First-principles data

| Crystal | Symmetry | System | Method | Remark | Average nearest-neighbor distance ⟨dNN⟩ [angstrom] | Slab thickness between the outermost nuclei [angstrom] | Smallest interatomic separation [angstrom] |
|---|---|---|---|---|---|---|---|
| ordered In0.5Ga0.5S (010) | P2_1/m | 11.0 Å film | HSE06 | - | 2.355 | 10.01 | 2.143 |
| LaAgAl4Ge2 (10-10) | R-3m | 3.7 Å film | PBEsol | - | 2.589 | 4.404 | 2.439 |
| YScCu | I4mm | (110) surface, 9.4 Å film | r²SCAN | - | 2.689 | 7.286 | 2.578 |
| ZrAgAl (11-20) | P-6m2 | 6.7 Å film | r²SCAN | - | 2.745 | 4.702 | 2.624 |
| Zr5Ru4Cu (110) | P4/mmm | 4.6 Å film | r²SCAN | - | 2.609 | 2.324 | 2.562 |
| Sc2MnNiO6 | P21/c | (010) surface, 10.7 Å film | HSE06 | not the ground state | 1.911 | 9.768 | 1.767 |
| Sc3HfC2Sb2 (11-20) | P3m1 | 8.4 Å film | r²SCAN | - | 2.356 | 7.628 | 2.097 |
| Hf2Ru6C (111) | Fm-3m | 4.6 Å film | r²SCAN | - | 2.161 | 2.179 | 2.016 |